crystal  case  theory  remark  result
added chlorine atom in amorphous Mo$_{2}$C  single cell, most stable site, neighbours Mo 2.34, 2.38, 2.38, 2.45, 2.95 Å  r²SCAN  a most stable site has a host atom moved to another place, and a lower one may have been missed; a learned potential made the glass  Bader charge Q$_{B}$ of chlorine -0.71 e; approximate partial volume of Cl 15.8 Å3; largest displacement of any host atom (here C) 2.16 Å
Si(100)-(2×1) with one OH and one H coadsorbed on each dimer in a non-alternating arrangement along the row  Cl atom (bonded to Nb; Cl-Nb 2.27 Å) of intact adsorbed NbCl5, θ = 0.85 nm⁻²  r2SCAN on r2SCAN+rVV10 geometries  the surface is metastable, as it has a lower form  Bader atomic charge q(Cl) in the electronic ground state -0.46 e
bare Pt(111)  Cl atom (bonded to 3 Pt of the surface) of the adsorbed product of the step BCl3 → BCl2* + Cl*, coverage 0.94 per nm²  r2SCAN on r2SCAN+rVV10 geometries  the program warned about the relaxation's electronic state; the product may have lower forms  Bader atomic charge q(Cl) in the electronic ground state -0.30 e; Q$_{Bader}$ of Cl (final state, incl. core-hole charge) 0.03 e; gain in QTAIM electron population of the adsorbate due to the core hole (exaggerates the charge transfer) 0.68
HfO$_{2}$($\bar{1}$11) (monoclinic, clean surface)  Cl atom (in Cl4Nb; bonded to Nb) of reacted NbCl5 (split into Cl4Nb (on Hf and O) and Cl (on Hf)), θ = 0.76 nm⁻²  r2SCAN on r2SCAN+rVV10 geometries  other products may be lower  Bader atomic charge q(Cl) in the electronic ground state -0.46 e; Q$_{Bader}$ of Cl (final state, incl. core-hole charge) 0.13 e; gain in QTAIM electron population of the adsorbate due to the core hole (exaggerates the charge transfer) 0.33
zinc(II) selenide (ZnSe)  Cl dopant on a Se site complexed with an In dopant on a Zn site, charge 0, atom: Cl with 3 Zn at 2.37 to 3.02 Å and 1 In at 2.94 Å, part of the defect  r²SCAN  -  ground-state q$_{Bader}$(Cl) -0.70 e
(111)-oriented CoSi$_{2}$ with a bare surface ending in the atomic planes Si, Co, Si  Cl atom (bonded to Mo) of intact adsorbed MoOCl4, θ = 0.91 nm⁻²  r2SCAN on r2SCAN+rVV10 geometries  partly dissociated, with a bond stretched by over 18%; at best metastable, as a reacted form is lower; a charge-transfer final state, so the main line may lie higher  Q$_{Bader}$ of Cl (final state, incl. core-hole charge) 0.02 e; gain in QTAIM electron population of the adsorbate due to the core hole (exaggerates the charge transfer) 0.85
(010)-oriented monoclinic ZrO$_{2}$ between two (001)-oriented TiN electrodes with O added at an areal density of 5.5 nm⁻²  added Cl atom (bonded to 1 Ti at 2.48 Å and 2 Zr at 2.57 to 2.74 Å; 2.3 Å into the monoclinic ZrO2(010) from the electrode's outer plane) at interstitial Cl (2.3 Å into the monoclinic ZrO2(010) from the electrode's outer plane) in a stack  r²SCAN  one small model of the interface  net atomic charge of Cl from Bader analysis of the ground state -0.66 e; electron accumulation on the atom upon its core ionization, counted over bands within approx. 1 eV of the Fermi level 0.00
(2×2)-O/Ru(0001) (0.25 ML, hcp hollow)  Cl atom (bonded to W, and to Ru of the surface; one of 2 alike) of intact adsorbed WCl5, θ = 0.99 nm⁻²  r2SCAN on r2SCAN+rVV10 geometries  -  Bader atomic charge q(Cl) in the electronic ground state -0.51 e; Q$_{Bader}$ of Cl (final state, incl. core-hole charge) 0.00 e; gain in QTAIM electron population of the adsorbate due to the core hole (exaggerates the charge transfer) 0.72
bare TiN(100)  Cl atom (bonded to Ti of the surface) of the adsorbed product of the step ZrCl4 → ZrCl3* + Cl*, coverage 0.86 per nm²  r2SCAN on r2SCAN+rVV10 geometries  the product may have lower forms  Bader atomic charge q(Cl) in the electronic ground state -0.69 e; Q$_{Bader}$ of Cl (final state, incl. core-hole charge) -0.01 e; gain in QTAIM electron population of the adsorbate due to the core hole (exaggerates the charge transfer) 0.50
Ge(100)-(2×1) with one OH and one H coadsorbed on each dimer in a non-alternating arrangement along the row  Cl atom (in ClF, which has no bond to the surface; bonded to F) of reacted ClF3 (split into ClF (with no bond to the surface) and 2 × F (on Ge)), θ = 0.78 nm⁻²  r2SCAN on r2SCAN+rVV10 geometries  other products may be lower  Bader atomic charge q(Cl) in the electronic ground state 0.38 e
F-covered AlN(0001) (3 F per 4 topmost Al)  Cl atom (bonded to Si) of intact adsorbed SiCl4, θ = 1.00 nm⁻²  r2SCAN on r2SCAN+rVV10 geometries  the slab has an unscreened polarization field; at best metastable, as a reacted form is lower; a bond of the surface opens  Bader atomic charge q(Cl) in the electronic ground state -0.66 e; Q$_{Bader}$ of Cl (final state, incl. core-hole charge) 0.09 e; gain in QTAIM electron population of the adsorbate due to the core hole (exaggerates the charge transfer) 0.16
hydroxylated wurtzite ZnO(0001) (5.6 bridging OH/nm²)  Cl atom (bonded to Si; accepting an H bond from O) of intact adsorbed SiH2Cl2, θ = 0.92 nm⁻²  r2SCAN on r2SCAN+rVV10 geometries  the slab has an unscreened polarization field; at best metastable, as a reacted form is lower; a bond of the surface opens  Bader atomic charge q(Cl) in the electronic ground state -0.76 e; Q$_{Bader}$ of Cl (final state, incl. core-hole charge) 0.01 e; gain in QTAIM electron population of the adsorbate due to the core hole (exaggerates the charge transfer) 0.17